Simulation summary

We ran HSE06 on Cu₂La₂S₅ (P4₂/m) and found that its calculated band gap is 0.0 eV.